Calculated properties

| crystal | space group | theory | result |
|---|---|---|---|
| HfTiZnC | R3m, rhombohedral | r2SCAN | ΔH_f -0.62 eV per atom |
| Y3Ni4Cu2 | C2/m, monoclinic | r2SCAN | elastic constant C46 14.7 GPa |
| CsScCl3 | P6_3/mmc, hexagonal | r²SCAN+rVV10 | bulk modulus 22.0 GPa |
| Cs3HoSb2 | Ibam, orthorhombic | r²SCAN+rVV10 | m_h* along c 0.44 m₀; effective mass of holes in the a direction 0.59 m₀; effective hole mass parallel to b 7.0 m₀ |
| Tl2SnTe3 | Pnma, orthorhombic | r²SCAN+rVV10 | mean Bader basin volume V_Bader of Tl 30.2 Å3; mean Bader basin volume V_Bader of Sn 23.7 Å3; mean Bader basin volume V_Bader of Te 39.6 Å3 |
| Mg4Pt3Au | P4/mmm, tetragonal | r2SCAN | elastic constant C11 199 GPa; elastic constant C12 75.7 GPa; elastic constant C13 104 GPa; elastic constant C33 146 GPa; elastic constant C44 76.8 GPa; elastic constant C66 60.6 GPa |
| RhPd4 | R-3m, rhombohedral | r2SCAN | net magnetization 0.47 T; spin polarisation P(E_F) -42 % |
| BiAlTeO6 | P312, trigonal | r2SCAN | Al quadrupolar coupling magnitude 1.73 MHz; highest pure quadrupole resonance frequency of aluminum 0.519 MHz; electric field gradient (EFG) V_zz at tellurium nuclei 3.12 ×10²¹ V/m²; η_Q(Te) 0.00; electric field gradient (EFG) V_zz at oxygen nuclei 10.1 ×10²¹ V/m²; η_Q(O) 0.69 |
| Sr2LaAu | Amm2, orthorhombic | r2SCAN | La 5d orbital occupancy per atom 2.5; centroid of the occupied La 5d PDOS (E_F = 0) -1.68 eV; La 4f orbital occupancy per atom 0.1; centroid of the occupied La 4f PDOS (E_F = 0) -2.43 eV; Au 5d orbital occupancy per atom 9.6; centroid of the occupied Au 5d PDOS (E_F = 0) -5.02 eV |
| C18H18AuN6NaO2S6 | P-1 | r²SCAN+rVV10 | B_0 14 GPa |
| CuAg14Ge | Amm2 | r2SCAN | ΔH_f 0.06 eV per atom |
| KZn2Br5 | P21/m | r²SCAN+rVV10 | electron effective mass m_n* (density of states) 0.33 m₀; conduction band effective density of states N_c at 300 K 4.8e+18 cm⁻³; spacing of the two lowest CBs 0.84 eV; hole effective mass m_p* 3.3 m₀; valence-band density-of-states effective mass 4.8 m₀; VB effective density of states at 300 K 2.7e+20 cm⁻³ |
| Sr2PtSnO6 | P2_1/c, monoclinic | HSE06 | calculated energy band gap 2.23 eV |
| Ta3MoCr8 | P3m1, trigonal | r2SCAN | calculated E_g (with SOC) 0.00 eV |
| SrMg3Rh | Pm-3m, cubic | r2SCAN | abs. cross section per particle volume (small sphere in water, 400–700 nm) 19 μm²/μm³; abs. cross section per particle volume (small sphere in water, 700–1350 nm) 13 μm²/μm³ |
| Ca2Pd4Ga3Al | P-4m2 | r2SCAN | G 23.0 GPa; modulus of elasticity 63.8 GPa; Poisson coefficient 0.39; crystallographic density D_x 6.62 g/cm3; bulk modulus 93.9 GPa; universal anisotropy 1.8 |